{"formula": "SnTe2", "sg": "P-3m1", "case": "(01-12) surface", "xc": "r2SCAN+rVV10", "γ_surf [J/m^2]": 0.31}
{"formula": "Rh7Ir2", "sg": "P-3m1", "case": "(01-12) surface", "xc": "r2SCAN+rVV10", "γ_surf [J/m^2]": 2.89}
{"formula": "SmSbS", "sg": "P4/nmm", "case": "(203) surface", "xc": "DFT (r2SCAN)", "γ_surf [J/m^2]": 0.59}
{"formula": "V-phase Sc2AlSi2", "case": "(301) surface", "xc": "DFT (r2SCAN)", "γ_surf [J/m^2]": 1.45}
{"formula": "Y4PtIn", "sg": "F-43m", "case": "(110) surface", "xc": "DFT (r2SCAN)", "γ_surf [J/m^2]": 1.20}
{"formula": "MnCo3Ge2", "sg": "P-3m1", "case": "(11-20) surface", "xc": "DFT (r2SCAN)", "γ_surf [J/m^2]": 1.61}
{"formula": "yavapaiite-type BaHf(PO4)2", "case": "(001) surface", "xc": "DFT (r2SCAN)", "γ_surf [J/m^2]": 0.73}
{"formula": "Dy2Ni2Cd3", "sg": "Cmmm", "case": "(111) surface, spin polarisation off", "xc": "DFT (r2SCAN)", "γ_surf [J/m^2]": 0.94}
{"formula": "Cu2Ga2SeS3", "sg": "C2", "case": "(001) surface", "xc": "DFT (r2SCAN)", "γ_surf [J/m^2]": 0.54}
{"formula": "LaHfPd6", "sg": "Fm-3m", "case": "(100) surface", "xc": "DFT (r2SCAN)", "γ_surf [J/m^2]": 1.68}
{"formula": "Zr2Se3", "sg": "C2/m", "case": "(10-1) surface", "xc": "DFT (r2SCAN)", "γ_surf [J/m^2]": 0.48}
{"formula": "AlB2-type TiB2", "sg": "P6/mmm", "case": "(10-11) surface", "xc": "DFT (r2SCAN)", "γ_surf [J/m^2]": 3.24}
{"formula": "Sr3Sn5O12", "sg": "Ia-3d", "case": "(110) surface", "xc": "DFT (r2SCAN)", "γ_surf [J/m^2]": 0.37}
{"formula": "Ca3Ga2Hf2SiO12", "sg": "I41/acd", "case": "(110) surface", "xc": "DFT (r2SCAN)", "γ_surf [J/m^2]": 1.86}
{"formula": "Sr2Ga", "sg": "Pnma", "case": "(102) surface", "xc": "r2SCAN+rVV10", "γ_surf [J/m^2]": 0.64}
{"formula": "SrMg3SnN4", "sg": "Cm", "case": "(30-2) surface", "xc": "DFT (r2SCAN)", "remark": "may be polar", "γ_surf [J/m^2]": 1.31}
{"formula": "LaInO", "sg": "P4/nmm", "case": "(102) surface", "xc": "r2SCAN+rVV10", "γ_surf [J/m^2]": 0.78}
{"formula": "Mn6FeRh", "sg": "P4/mmm", "case": "(001) surface", "xc": "DFT (r2SCAN)", "γ_surf [J/m^2]": 2.00}
{"formula": "MgAg2Cd", "sg": "Fm-3m", "case": "(111) surface", "xc": "DFT (r2SCAN)", "γ_surf [J/m^2]": 1.04}
{"formula": "Y8ZrN6", "sg": "R-3", "case": "(01-18) surface", "xc": "DFT (r2SCAN)", "γ_surf [J/m^2]": 1.69}
{"formula": "CaCdSeS", "sg": "P3m1", "case": "(11-20) surface", "xc": "DFT (r2SCAN)", "γ_surf [J/m^2]": 0.44}
{"formula": "YbBr2", "sg": "Pnnm", "case": "(011) surface", "xc": "DFT (r2SCAN)", "remark": "may be polar", "γ_surf [J/m^2]": 1.17}
{"formula": "MgCd2S3", "sg": "Cmc21", "case": "(010) surface", "xc": "DFT (r2SCAN)", "γ_surf [J/m^2]": 0.49}
{"formula": "Al2Se3", "sg": "Cc", "case": "(100) surface", "xc": "DFT (r2SCAN)", "remark": "perhaps lowered by a distortion", "γ_surf [J/m^2]": 0.51}
{"formula": "Sr(OH)Cl", "sg": "P63mc", "case": "(10-13) surface", "xc": "r2SCAN+rVV10", "γ_surf [J/m^2]": 0.58}
{"formula": "GaNb3O9", "sg": "Pmc21", "case": "(102) surface", "xc": "DFT (r2SCAN)", "γ_surf [J/m^2]": 0.87}
{"formula": "In2SbTe", "sg": "P4/mmm", "case": "(001) surface", "xc": "r2SCAN+rVV10", "γ_surf [J/m^2]": 0.43}
{"formula": "perovskite CaNbO3", "case": "(210) surface", "xc": "DFT (PBEsol)", "γ_surf [J/m^2]": 1.42}
{"formula": "LaI2Br", "sg": "Cmcm", "case": "(011) surface", "xc": "r2SCAN+rVV10", "remark": "perhaps lowered by a distortion", "γ_surf [J/m^2]": 0.23}
{"formula": "Hf3Al3N", "sg": "Fd-3m", "case": "(211) surface", "xc": "DFT (r2SCAN)", "γ_surf [J/m^2]": 1.89}
{"formula": "dehydroxylated pyrophyllite (Al2Si4O11)", "sg": "P-1", "case": "(001) surface", "xc": "r2SCAN+rVV10", "γ_surf [J/m^2]": 0.12}
{"formula": "Ta8Mn", "sg": "I4/mmm", "case": "(301) surface, no spin", "xc": "DFT (r2SCAN)", "γ_surf [J/m^2]": 2.62}